Calculations on SnCdRbKCl<sub>6</sub> (R3) with PBEsol yield a calculated E<sub>gap</sub> of 2.1 eV.
Calculations on ZrTi<sub>2</sub>S<sub>4</sub>Se<sub>2</sub> (P3m1) (at the lattice parameters of Hf<sub>2</sub>ZrS<sub>4</sub>Se<sub>2</sub>) with HSE06+D3(BJ) yield a calculated E<sub>gap</sub> of 0.8 eV.
Calculations on Au<sub>4</sub>K<sub>6</sub>BrCl (I4/mmm) with WC yield a calculated E<sub>gap</sub> of 0.3 eV.
Calculations on Hf4Ir4BiSb3 (P-43m) with PBEsol yield a calculated E<sub>gap</sub> of 0.6 eV.
With SCAN, we obtain for In<sub>2</sub>Cu<sub>4</sub>TiZr (P4/mmm) a calculated E<sub>gap</sub> of 0.0 eV.
With PBEsol, we obtain for InZrHfMg (P2/m) a calculated E<sub>gap</sub> of 0.0 eV.
Calculations on Ag<sub>2</sub>Au<sub>4</sub>Y (I4/mmm) with HSE06 yield a calculated E<sub>gap</sub> of 0.0 eV.
Calculations on HfZr2TiO8 (I-42m) with HSE06 yield a calculated E<sub>gap</sub> of 5.3 eV.
Calculations on t-zirconia with LDA (VWN) yield a calculated E<sub>gap</sub> of 3.9 eV. In the lab, it shows a band gap of 5.8 eV (tetragonal).
With HSEsol, we obtain for CaSrSe<sub>4</sub> (P2/c) a calculated E<sub>gap</sub> of 1.8 eV.
With TPSS, we obtain for CaYSi2 (Amm2) a calculated E<sub>gap</sub> of 0.0 eV.
Calculations on Ga<sub>2</sub>Na<sub>2</sub>OSe<sub>3</sub> (C2) (+1% axial strain along [010] at fixed cross-section) with PBEsol yield a calculated E<sub>gap</sub> of 1.7 eV.
With LDA, we obtain for PtPdNa<sub>2</sub>P<sub>2</sub>S<sub>8</sub> (Fmmm) a calculated E<sub>gap</sub> of 0.9 eV.
Calculations on B1 cadmium oxide ((001)-plane biaxial strain: -1.6%) with HISS yield a calculated E<sub>gap</sub> of 1.8 eV. In experiments on CdO (Fm-3m), the optical gap is 2.3 eV (undoped).
Calculations on Cd<sub>2</sub>MgSe<sub>2</sub>Te (Cm) (at the lattice parameters of MgZn<sub>2</sub>Se<sub>2</sub>Te) with PBEsol yield a calculated E<sub>gap</sub> of 1.3 eV.
Calculations on rhombohedral antimony (applied [1-100]–[0001] shear of +3.38%) with HSE06 yield a calculated E<sub>gap</sub> of 0.0 eV. In experiments on unstrained Sb (amorphous), the band gap is 0.1 eV.